Simulation summary

Formula	Symmetry	System	Theory	Atomic volume [Å³ per atom]
Ga3Al2InN3P3	P31m	under biaxial strain of +3% in the (11-20) plane	GGA-PBEsol	16.4